formula; case; theory; shortest C–Ir bond length between adsorbate and surface [Å]; r(C–H) within the adsorbate [Å]
CH3 adsorbed on Ir(111) precovered with 1.9 acac per nm²; 1.61 nm² cell, acac: acetylacetonate; rev-vdW-DF2; 2.12; 1.10